Crystal; Space group; Theory; Remark; Result
Ta9VO25; I-4; r2SCAN; -; "highest phonon frequency ω_max 1060 cm-1; first moment of the normalized phonon density of states 377 cm-1; Debye temperature Θ_D based on the mean phonon frequency ⟨ω⟩ 723 K; maximum phonon gap 24 cm-1; ZPVE 70.1 meV atom⁻¹; specific heat at constant volume at 298 K 0.315 J g⁻¹ K⁻¹"
RuAlSr2O6; Fm-3m; r2SCAN; -; "highest phonon frequency ω_max 825 cm-1; first moment of the normalized phonon density of states 345 cm-1; Debye temperature Θ_D based on the mean phonon frequency ⟨ω⟩ 663 K; maximum phonon gap 55 cm-1; ZPVE 64.2 meV atom⁻¹; specific heat at constant volume at 298 K 0.486 J g⁻¹ K⁻¹"
CuMnVS4; Imma; r2SCAN; -; "highest phonon frequency ω_max 392 cm-1; first moment of the normalized phonon density of states 225 cm-1; Debye temperature Θ_D based on the mean phonon frequency ⟨ω⟩ 432 K; maximum phonon gap 30 cm-1; ZPVE 41.9 meV atom⁻¹; specific heat at constant volume at 298 K 0.526 J g⁻¹ K⁻¹"
ZnCuLa2As2O2; P-4m2; r2SCAN; -; "highest phonon frequency ω_max 528 cm-1; first moment of the normalized phonon density of states 193 cm-1; Debye temperature Θ_D based on the mean phonon frequency ⟨ω⟩ 370 K; maximum phonon gap 53 cm-1; ZPVE 35.9 meV atom⁻¹; specific heat at constant volume at 298 K 0.309 J g⁻¹ K⁻¹"
Rb2KTl3Cl6; C2/m; r2SCAN+rVV10; -; "highest phonon frequency ω_max 188 cm-1; highest long-wavelength LO phonon frequency ω_LO 188 cm-1; first moment of the normalized phonon density of states 89 cm-1; Debye temperature Θ_D based on the mean phonon frequency ⟨ω⟩ 172 K; maximum phonon gap 0 cm-1; ZPVE 16.6 meV atom⁻¹"
Na2PtO6H6; P-3; r2SCAN+rVV10; -; "highest phonon frequency ω_max 3611 cm-1; highest long-wavelength LO phonon frequency ω_LO 3611 cm-1; first moment of the normalized phonon density of states 899 cm-1; Debye temperature Θ_D based on the mean phonon frequency ⟨ω⟩ 1724 K; maximum phonon gap 2259 cm-1; ZPVE 167.1 meV atom⁻¹"
RbOH·H2O; Cmc21; r2SCAN; -; "highest phonon frequency ω_max 3705 cm-1; first moment of the normalized phonon density of states 943 cm-1; Debye temperature Θ_D based on the mean phonon frequency ⟨ω⟩ 1808 K; maximum phonon gap 875 cm-1; ZPVE 175.3 meV atom⁻¹; specific heat at constant volume at 298 K 0.676 J g⁻¹ K⁻¹"
In2Ba4Se2S5; P4/mbm; r2SCAN+rVV10; -; "highest phonon frequency ω_max 367 cm-1; highest long-wavelength LO phonon frequency ω_LO 367 cm-1; first moment of the normalized phonon density of states 145 cm-1; Debye temperature Θ_D based on the mean phonon frequency ⟨ω⟩ 278 K; maximum phonon gap 89 cm-1; ZPVE 27.0 meV atom⁻¹"
NH4LiPO3F; P21/c; r2SCAN+rVV10; -; "highest phonon frequency ω_max 3387 cm-1; highest long-wavelength LO phonon frequency ω_LO 3387 cm-1; first moment of the normalized phonon density of states 954 cm-1; Debye temperature Θ_D based on the mean phonon frequency ⟨ω⟩ 1829 K; maximum phonon gap 1302 cm-1; ZPVE 177.3 meV atom⁻¹"
Ta2Ca4O9; P-3c1; r2SCAN; -; "highest phonon frequency ω_max 776 cm-1; first moment of the normalized phonon density of states 345 cm-1; Debye temperature Θ_D based on the mean phonon frequency ⟨ω⟩ 663 K; maximum phonon gap 0 cm-1; ZPVE 64.2 meV atom⁻¹; specific heat at constant volume at 298 K 0.437 J g⁻¹ K⁻¹"
PtBaGe; P213; r2SCAN; -; "highest phonon frequency ω_max 232 cm-1; first moment of the normalized phonon density of states 118 cm-1; Debye temperature Θ_D based on the mean phonon frequency ⟨ω⟩ 226 K; maximum phonon gap 84 cm-1; ZPVE 22.0 meV atom⁻¹; specific heat at constant volume at 298 K 0.179 J g⁻¹ K⁻¹"
ZnP2N4; R-3; r2SCAN; -; "highest phonon frequency ω_max 1226 cm-1; highest long-wavelength LO phonon frequency ω_LO 1226 cm-1; first moment of the normalized phonon density of states 576 cm-1; Debye temperature Θ_D based on the mean phonon frequency ⟨ω⟩ 1106 K; maximum phonon gap 47 cm-1; ZPVE 107.2 meV atom⁻¹"
CuSbAs2; I-42d; r2SCAN+rVV10; may be too low, without LO-TO splitting; highest phonon frequency ω_max 239 cm-1
CaMgSn; Pnma; r2SCAN; may be too low, without LO-TO splitting; highest phonon frequency ω_max 259 cm-1
NiMgYbH4; P213; r2SCAN; -; "highest phonon frequency ω_max 1611 cm-1; first moment of the normalized phonon density of states 642 cm-1; Debye temperature Θ_D based on the mean phonon frequency ⟨ω⟩ 1231 K; maximum phonon gap 600 cm-1; ZPVE 119.4 meV atom⁻¹; specific heat at constant volume at 298 K 0.375 J g⁻¹ K⁻¹"
Mn9Zn3O16; P-4m2; r2SCAN+U; -; "highest phonon frequency ω_max 699 cm-1; highest long-wavelength LO phonon frequency ω_LO 687 cm-1; first moment of the normalized phonon density of states 361 cm-1; Debye temperature Θ_D based on the mean phonon frequency ⟨ω⟩ 693 K; maximum phonon gap 0 cm-1; ZPVE 67.2 meV atom⁻¹"
SrAu2P4; Fddd; r2SCAN; -; "highest phonon frequency ω_max 453 cm-1; first moment of the normalized phonon density of states 205 cm-1; Debye temperature Θ_D based on the mean phonon frequency ⟨ω⟩ 394 K; maximum phonon gap 59 cm-1; ZPVE 38.2 meV atom⁻¹; specific heat at constant volume at 298 K 0.258 J g⁻¹ K⁻¹"
Bi4GdO8; Cm; r2SCAN; "has imaginary modes; may be too low, without LO-TO splitting"; highest phonon frequency ω_max 561 cm-1
Ca2SnO2S2; C2/m; r2SCAN; -; "highest phonon frequency ω_max 660 cm-1; highest long-wavelength LO phonon frequency ω_LO 660 cm-1; first moment of the normalized phonon density of states 259 cm-1; Debye temperature Θ_D based on the mean phonon frequency ⟨ω⟩ 496 K; maximum phonon gap 67 cm-1; ZPVE 48.1 meV atom⁻¹"
hexagonal V2N; -; r2SCAN; -; "highest phonon frequency ω_max 672 cm-1; first moment of the normalized phonon density of states 382 cm-1; Debye temperature Θ_D based on the mean phonon frequency ⟨ω⟩ 734 K; maximum phonon gap 162 cm-1; ZPVE 71.1 meV atom⁻¹; specific heat at constant volume at 298 K 0.481 J g⁻¹ K⁻¹"
CuNi; P63/mmc; r2SCAN; -; "highest phonon frequency ω_max 290 cm-1; first moment of the normalized phonon density of states 194 cm-1; Debye temperature Θ_D based on the mean phonon frequency ⟨ω⟩ 371 K; maximum phonon gap 0 cm-1; ZPVE 36.0 meV atom⁻¹; specific heat at constant volume at 298 K 0.378 J g⁻¹ K⁻¹"
AgRb2PS4; P-1; r2SCAN+rVV10; -; "highest phonon frequency ω_max 580 cm-1; highest long-wavelength LO phonon frequency ω_LO 580 cm-1; first moment of the normalized phonon density of states 193 cm-1; Debye temperature Θ_D based on the mean phonon frequency ⟨ω⟩ 370 K; maximum phonon gap 107 cm-1; ZPVE 35.9 meV atom⁻¹"
ScSeS; C2/m; r2SCAN; -; "highest phonon frequency ω_max 364 cm-1; highest long-wavelength LO phonon frequency ω_LO 361 cm-1; first moment of the normalized phonon density of states 190 cm-1; Debye temperature Θ_D based on the mean phonon frequency ⟨ω⟩ 365 K; maximum phonon gap 0 cm-1; ZPVE 35.4 meV atom⁻¹"
MnPrGeO5; P-1; r2SCAN+U; -; "highest phonon frequency ω_max 831 cm-1; highest long-wavelength LO phonon frequency ω_LO 804 cm-1; first moment of the normalized phonon density of states 367 cm-1; Debye temperature Θ_D based on the mean phonon frequency ⟨ω⟩ 704 K; maximum phonon gap 35 cm-1; ZPVE 68.2 meV atom⁻¹"
AlZn2CuS4; I-42m; r2SCAN; -; "highest phonon frequency ω_max 468 cm-1; highest long-wavelength LO phonon frequency ω_LO 468 cm-1; first moment of the normalized phonon density of states 233 cm-1; Debye temperature Θ_D based on the mean phonon frequency ⟨ω⟩ 447 K; maximum phonon gap 62 cm-1; ZPVE 43.4 meV atom⁻¹"
delafossite CuScO2; R-3m; r2SCAN; -; "highest phonon frequency ω_max 747 cm-1; highest long-wavelength LO phonon frequency ω_LO 747 cm-1; first moment of the normalized phonon density of states 335 cm-1; Debye temperature Θ_D based on the mean phonon frequency ⟨ω⟩ 642 K; maximum phonon gap 49 cm-1; ZPVE 62.3 meV atom⁻¹"
Ba2La2O5; Pnma; r2SCAN; -; "highest phonon frequency ω_max 570 cm-1; first moment of the normalized phonon density of states 211 cm-1; Debye temperature Θ_D based on the mean phonon frequency ⟨ω⟩ 404 K; maximum phonon gap 67 cm-1; ZPVE 39.2 meV atom⁻¹; specific heat at constant volume at 298 K 0.318 J g⁻¹ K⁻¹"
NaBa3IrO6; R-3c; r2SCAN; may be too low, without LO-TO splitting; highest phonon frequency ω_max 634 cm-1
K2NaCo(NO2)6; Fm-3; r2SCAN+U; -; "highest phonon frequency ω_max 1477 cm-1; highest long-wavelength LO phonon frequency ω_LO 1469 cm-1; first moment of the normalized phonon density of states 505 cm-1; Debye temperature Θ_D based on the mean phonon frequency ⟨ω⟩ 968 K; maximum phonon gap 499 cm-1; ZPVE 93.8 meV atom⁻¹"
VNiK2S4; Fddd; r2SCAN+rVV10; -; "highest phonon frequency ω_max 494 cm-1; highest long-wavelength LO phonon frequency ω_LO 494 cm-1; first moment of the normalized phonon density of states 202 cm-1; Debye temperature Θ_D based on the mean phonon frequency ⟨ω⟩ 388 K; maximum phonon gap 88 cm-1; ZPVE 37.6 meV atom⁻¹"
Hg3SeS2; Cmc21; r2SCAN+rVV10; may be too low, without LO-TO splitting; highest phonon frequency ω_max 279 cm-1
AlSrGeH; P3m1; r2SCAN; -; "highest phonon frequency ω_max 1386 cm-1; highest long-wavelength LO phonon frequency ω_LO 1375 cm-1; first moment of the normalized phonon density of states 387 cm-1; Debye temperature Θ_D based on the mean phonon frequency ⟨ω⟩ 743 K; maximum phonon gap 462 cm-1; ZPVE 72.0 meV atom⁻¹"